First-principles data

Be₃Li₂Si in R3̄m was studied in r²SCAN, where its electron-phonon resistivity at 300 K equals 9.5 μΩ cm. Within GGA-PBEsol, MgLa₂Si₂Te₂ in P3̄m1 is found to have an electron-phonon resistivity at 300 K of 31.5 μΩ cm. Within r²SCAN, LaPdGe3 in I4mm is found to have an electron-phonon resistivity at 300 K of 17.7 μΩ cm. ThSnSe in I4/mmm was studied in GGA-PBEsol, where its electron-phonon resistivity at 300 K equals 12.3 μΩ cm.